Simulation summary

crystal, symmetry, method, E_f [eV per atom]
VTi3C2Si2, "Pmm2, #25", r²SCAN, -0.35